According to RPBE at r2SCAN's lattice, an indium atom occupying a hafnium lattice site adjacent to a nitrogen atom occupying an oxygen lattice site (In(Hf)–N(O)) in monoclinic hafnia [P2_1/c] (charge state +1, 3-fold coordinated O site, C1 symmetry) has a d(N–O) at the defect of 1.411 Å.